DFT results

Compound, Symmetry, Case, Functional, Remark, Result
Mg6SeS5, C2/m, interstitial Mg, r²SCAN with HSE06 band edges, further charges may be stable, (1+/2+) thermodynamic transition level above the valence band edge 2.98 eV; (1+/2+) thermodynamic transition level below the conduction band edge 0.55 eV
ScSe2, C2/m, H_i center, r²SCAN with HSE06 band edges, -, (0/1+) thermodynamic transition level above the valence band edge 0.88 eV; (0/1+) thermodynamic transition level below the conduction band edge 0.02 eV
Sr2CuO2Br, R-3m, Cu vacancy, r²SCAN with HSE06 band edges, -, (1-/0) thermodynamic transition level above the valence band edge 1.25 eV; (1-/0) thermodynamic transition level below the conduction band edge 2.93 eV
diamond cubic Si, Fd-3m, Au on Si's site next to interstitial Mn, HSE06, -, (0/1+) thermodynamic transition level above the valence band edge 0.46 eV; (0/1+) thermodynamic transition level below the conduction band edge 0.69 eV; (1-/0) thermodynamic transition level above the valence band edge 0.82 eV; (1-/0) thermodynamic transition level below the conduction band edge 0.33 eV
La4SiO8, Pnma, As on Si's site, HSE06, -, (1-/1+) thermodynamic transition level above the valence band edge 3.19 eV; (1-/1+) thermodynamic transition level below the conduction band edge 2.51 eV; (3-/1-) thermodynamic transition level above the valence band edge 4.43 eV; (3-/1-) thermodynamic transition level below the conduction band edge 1.27 eV
AgVO3·H2O, Pnma, Si_V center, HSE06, further charges may be stable, (1-/0) thermodynamic transition level above the valence band edge 0.94 eV; (1-/0) thermodynamic transition level below the conduction band edge 2.40 eV
YZnPO, R-3m, C_P center, HSE06, -, (1-/0) thermodynamic transition level above the valence band edge 0.02 eV; (1-/0) thermodynamic transition level below the conduction band edge 2.02 eV
ZnBeSi2N4, I-4, V_N center, DD-RSH-CAM, further charges may be stable, (1+/3+) thermodynamic transition level above the valence band edge 1.16 eV; (1+/3+) thermodynamic transition level below the conduction band edge 4.43 eV; (0/1+) thermodynamic transition level above the valence band edge 4.23 eV; (0/1+) thermodynamic transition level below the conduction band edge 1.37 eV; (1-/0) thermodynamic transition level above the valence band edge 4.95 eV; (1-/0) thermodynamic transition level below the conduction band edge 0.65 eV
Ba(N3)2 (barium diazide), P21/m, "Si_N center, Wyckoff 2e, x = 0.35, y = 0.25, z = 0.89", HSE06, -, (1-/0) thermodynamic transition level above the valence band edge 2.43 eV; (1-/0) thermodynamic transition level below the conduction band edge 2.66 eV
Pb6B10O21, P-1, interstitial Pb, r²SCAN with HSE06 band edges, -, (1+/2+) thermodynamic transition level above the valence band edge 2.39 eV; (1+/2+) thermodynamic transition level below the conduction band edge 1.97 eV; (0/1+) thermodynamic transition level above the valence band edge 2.47 eV; (0/1+) thermodynamic transition level below the conduction band edge 1.89 eV; (1-/0) thermodynamic transition level above the valence band edge 3.01 eV; (1-/0) thermodynamic transition level below the conduction band edge 1.35 eV
zinc-blende BeSe, F-43m, Se vacancy, DD-RSH-CAM, -, (1+/2+) thermodynamic transition level above the valence band edge 2.17 eV; (1+/2+) thermodynamic transition level below the conduction band edge 1.79 eV; (0/1+) thermodynamic transition level above the valence band edge 2.35 eV; (0/1+) thermodynamic transition level below the conduction band edge 1.61 eV
K2Zr(BO3)2, R-3m, Zr_i center, HSE06, further charges may be stable, (3+/4+) thermodynamic transition level above the valence band edge 1.65 eV; (3+/4+) thermodynamic transition level below the conduction band edge 3.65 eV; (2+/3+) thermodynamic transition level above the valence band edge 2.68 eV; (2+/3+) thermodynamic transition level below the conduction band edge 2.62 eV; (1+/2+) thermodynamic transition level above the valence band edge 3.49 eV; (1+/2+) thermodynamic transition level below the conduction band edge 1.80 eV
Ca2VO4Cl, Pbcm, "Li_Ca center, Wyckoff position 4d (0.36, 0.53, 0.25)", r²SCAN with HSE06 band edges, further charges may be stable, (1-/0) thermodynamic transition level above the valence band edge 1.55 eV; (1-/0) thermodynamic transition level below the conduction band edge 3.38 eV
Tl3BSe3, P21/m, interstitial Tl, r²SCAN+rVV10 with HSE06 band edges, -, (0/1+) thermodynamic transition level above the valence band edge 0.97 eV; (0/1+) thermodynamic transition level below the conduction band edge 0.26 eV
lakargiite (calcium zirconium trioxide), -, Zr_i center, HSE06, further charges may be stable, (2+/4+) thermodynamic transition level above the valence band edge 4.43 eV; (2+/4+) thermodynamic transition level below the conduction band edge 1.23 eV; (1+/2+) thermodynamic transition level above the valence band edge 4.64 eV; (1+/2+) thermodynamic transition level below the conduction band edge 1.02 eV; (0/1+) thermodynamic transition level above the valence band edge 5.28 eV; (0/1+) thermodynamic transition level below the conduction band edge 0.39 eV
CdSb-type zinc monoarsenide, -, V_Zn center, r²SCAN with HSE06 band edges, further charges may be stable, (1-/0) thermodynamic transition level above the valence band edge 0.01 eV; (1-/0) thermodynamic transition level below the conduction band edge 0.90 eV; (2-/1-) thermodynamic transition level above the valence band edge 0.03 eV; (2-/1-) thermodynamic transition level below the conduction band edge 0.87 eV